{"compound": "tetragonal (P42/nmc) Hf0.5Zr0.5O2 with S on 1.56% of the anion sites", "system": "stress-free, one quasi-random Hf16Zr16O63S cell", "method": "HSE06 on r2SCAN+rVV10 geometries", "remark": "not checked against measurements", "highest occupied level relative to that of the polar Pca2_1 phase, aligned at the anions [eV]": -0.23, "CBO with respect to the polar Pca21 phase, aligned at the anions [eV]": 0.13}
{"compound": "t-Hf0.75Zr0.25O2:Ca (P42/nmc) with 3.12% Ca on the cation sublattice and 1.56% charge-compensating V_O on the O sublattice", "system": "stress-free, one quasi-random Hf23Zr8CaO63 cell", "method": "HSE06 on r2SCAN+rVV10 geometries", "remark": "not checked against measurements", "highest occupied level relative to that of the polar Pca2_1 phase, aligned at the anions [eV]": -0.06, "CBO with respect to the polar Pca21 phase, aligned at the anions [eV]": 0.72}
{"compound": "antipolar orthorhombic (Pbca) Hf0.5Zr0.5O2 with Y on 6.25% of the cation sites and H on 3.12% of the anion sites", "system": "stress-free, one quasi-random Hf15Zr15Y2O62H2 cell", "method": "HSE06 on r2SCAN+rVV10 geometries", "remark": "not checked against measurements", "highest occupied level relative to that of the polar Pca2_1 phase, aligned at the anions [eV]": -0.07, "CBO with respect to the polar Pca21 phase, aligned at the anions [eV]": -0.18}
{"compound": "Al+V co-substituted HfO2 with the tetragonal P42/nmc structure (cation-site fractions: 6.25% Al, 6.25% V)", "system": "stress-free, one quasi-random Hf28Al2V2O64 cell", "method": "HSE06 on r2SCAN+rVV10 geometries", "remark": "not checked against measurements; the tetragonal cell is distorted, and is tetragonal only on average", "highest occupied level relative to that of the polar Pca2_1 phase, aligned at the anions [eV]": -0.04, "CBO with respect to the polar Pca21 phase, aligned at the anions [eV]": 0.57}
{"compound": "Mg+Nb co-substituted Hf0.5Zr0.5O2 with the tetragonal P42/nmc structure (cation-site fractions: 6.25% Mg, 12.5% Nb)", "system": "stress-free, one quasi-random Hf13Zr13Nb4Mg2O64 cell", "method": "HSE06 on r2SCAN+rVV10 geometries", "remark": "not checked against measurements; the tetragonal cell is distorted, and is tetragonal only on average", "highest occupied level relative to that of the polar Pca2_1 phase, aligned at the anions [eV]": -0.24, "CBO with respect to the polar Pca21 phase, aligned at the anions [eV]": -0.07}
{"compound": "Ge-Sn co-doped m-ZrO2 (P21/c), 3.12 cat% Ge and 3.12 cat% Sn", "system": "stress-free, one quasi-random Zr30GeSnO64 cell", "method": "HSE06 on r2SCAN+rVV10 geometries", "remark": "not checked against measurements", "highest occupied level relative to that of the polar Pca2_1 phase, aligned at the anions [eV]": 0.05, "CBO with respect to the polar Pca21 phase, aligned at the anions [eV]": -0.24}
{"compound": "t-ZrO2:Na (P42/nmc) with 6.25% Na on the cation sublattice and 4.69% charge-compensating V_O on the O sublattice", "system": "stress-free, one quasi-random Zr30Na2O61 cell", "method": "HSE06 on r2SCAN+rVV10 geometries", "remark": "not checked against measurements", "highest occupied level relative to that of the polar Pca2_1 phase, aligned at the anions [eV]": -0.09, "CBO with respect to the polar Pca21 phase, aligned at the anions [eV]": 0.26}
{"compound": "ZrO2 + 3.12 at.% Sr + 6.25 at.% Nb (cation basis), orthorhombic Pbca, antipolar", "system": "stress-free, one quasi-random Zr29Nb2SrO64 cell", "method": "HSE06 on r2SCAN+rVV10 geometries", "remark": "not checked against measurements", "highest occupied level relative to that of the polar Pca2_1 phase, aligned at the anions [eV]": -0.02, "CBO with respect to the polar Pca21 phase, aligned at the anions [eV]": -0.01}
{"compound": "antipolar o-ZrO2 (Pbca) containing 12.5% Y and 6.25% Ge on a cation basis plus compensating V_O on 3.12% of the O sublattice", "system": "stress-free, one quasi-random Zr26Y4Ge2O62 cell", "method": "HSE06 on r2SCAN+rVV10 geometries", "remark": "not checked against measurements; the polar phase is strongly distorted", "highest occupied level relative to that of the polar Pca2_1 phase, aligned at the anions [eV]": -0.10, "CBO with respect to the polar Pca21 phase, aligned at the anions [eV]": -0.20}
{"compound": "Ca-Ta co-doped m-HfO2 (P21/c), 3.12 cat% Ca and 6.25 cat% Ta", "system": "stress-free, one quasi-random Hf29Ta2CaO64 cell", "method": "HSE06 on r2SCAN+rVV10 geometries", "remark": "not checked against measurements", "highest occupied level relative to that of the polar Pca2_1 phase, aligned at the anions [eV]": 0.01, "CBO with respect to the polar Pca21 phase, aligned at the anions [eV]": -0.06}
{"compound": "t-Hf0.25Zr0.75O2:Ba (P42/nmc) with 6.25% Ba on the cation sublattice and 3.12% charge-compensating V_O on the O sublattice", "system": "stress-free, one quasi-random Zr23Hf7Ba2O62 cell", "method": "HSE06 on r2SCAN+rVV10 geometries", "remark": "not checked against measurements; the tetragonal cell is distorted, and is tetragonal only on average", "highest occupied level relative to that of the polar Pca2_1 phase, aligned at the anions [eV]": -0.10, "CBO with respect to the polar Pca21 phase, aligned at the anions [eV]": 0.25}
{"compound": "non-polar orthorhombic (Pbcn) Hf0.5Zr0.5O2 with Se on 1.56% of the anion sites", "system": "stress-free, one quasi-random Hf16Zr16O63Se cell", "method": "HSE06 on r2SCAN+rVV10 geometries", "remark": "not checked against measurements", "highest occupied level relative to that of the polar Pca2_1 phase, aligned at the anions [eV]": -0.16, "CBO with respect to the polar Pca21 phase, aligned at the anions [eV]": 0.24}
{"compound": "tetragonal Hf0.5Zr0.5O2 in P42/nmc with Mg at 3.12% of the cation sites, compensating O vacancies at 1.56% and non-compensating O vacancies at 1.56% of the O sites", "system": "stress-free, one quasi-random Zr16Hf15MgO62 cell", "method": "HSE06 on r2SCAN+rVV10 geometries", "remark": "not checked against measurements", "highest occupied level relative to that of the polar Pca2_1 phase, aligned at the anions [eV]": 0.30, "CBO with respect to the polar Pca21 phase, aligned at the anions [eV]": 0.15}
{"compound": "non-polar orthorhombic Hf0.75Zr0.25O2 (space group Pbcn) doped with 6.25 cat.% Al and charge-balanced by oxygen vacancies on 1.56% of oxygen sites", "system": "stress-free, one quasi-random Hf23Zr7Al2O63 cell", "method": "HSE06 on r2SCAN+rVV10 geometries", "remark": "not checked against measurements", "highest occupied level relative to that of the polar Pca2_1 phase, aligned at the anions [eV]": -0.26, "CBO with respect to the polar Pca21 phase, aligned at the anions [eV]": -0.05}
{"compound": "tetragonal (P42/nmc) HfO2 with Sc on 3.12% of the cation sites and P on 3.12% of the cation sites", "system": "stress-free, one quasi-random Hf30ScPO64 cell", "method": "HSE06 on r2SCAN+rVV10 geometries", "remark": "not checked against measurements", "highest occupied level relative to that of the polar Pca2_1 phase, aligned at the anions [eV]": -0.22, "CBO with respect to the polar Pca21 phase, aligned at the anions [eV]": 0.15}
{"compound": "Y-Mo co-doped m-Hf0.5Zr0.5O2 (P21/c), 12.5 cat% Y and 6.25 cat% Mo", "system": "stress-free, one quasi-random Hf13Zr13Y4Mo2O64 cell", "method": "HSE06 on r2SCAN+rVV10 geometries", "remark": "not checked against measurements", "highest occupied level relative to that of the polar Pca2_1 phase, aligned at the anions [eV]": 0.04, "CBO with respect to the polar Pca21 phase, aligned at the anions [eV]": -0.03}